Computed values

[DFT (r2SCAN)] Mg₂MnIrO₆ (R3, No. 146), 193Ir Mössbauer effect: Ir IS vs. Ir metal = -0.66 mm/s
[r2SCAN+rVV10] NiIrCl₆ (P3̄1c, No. 163), 193Ir Mössbauer effect: Ir IS vs. Ir metal = -1.16 mm/s
[DFT (r2SCAN)] Sc₃IrGa₂ (P4/mmm, No. 123), 193Ir Mössbauer effect: Ir IS vs. Ir metal = 1.35 mm/s
[DFT (r2SCAN)] La₂IrPd (P2₁/m, No. 11), 193Ir Mössbauer effect: Ir IS vs. Ir metal = 2.57 mm/s